First-principles data

RhS<sub>4</sub>V (space group P2<sub>1</sub>/m); r2SCAN+rVV10; magnetic moment 0.0 μB/atom
Si2Te3 (space group P6122); rev-vdW-DF2; magnetic moment 0.0 μB/atom
ScP (space group F-43m); r2SCAN+rVV10; magnetic moment 0.0 μB/atom
Au<sub>3</sub>CuSeTe (space group R3m); HSE06+D3; magnetic moment 0.0 μB/atom
Ru<sub>3</sub>Ta<sub>2</sub> (space group P-1); r²SCAN; magnetic moment 0.0 μB/atom
CuNiO<sub>3</sub> (space group P2<sub>1</sub>/m); r²SCAN; magnetic moment 0.0 μB/atom
Zr3Ti2Mn3 (space group R3m); r²SCAN; magnetic moment 0.2 μB/atom
Mo2S3 (space group Fmm2); rev-vdW-DF2; magnetic moment 0.0 μB/atom